Computed values

Ba<sub>2</sub>HfTaO<sub>6</sub> (space group P4/mmm, #123) by PW91 => density of states within about 0.2 eV of the Fermi level 0.201 states/eV per atom
WSnTe<sub>4</sub> (space group P3m1, #156), 4.5 GPa by rSCAN (remark: doubtful: the result may have an error that comes from the set-up or the analysis) => density of states within about 0.2 eV of the Fermi level 0.528 states/eV per atom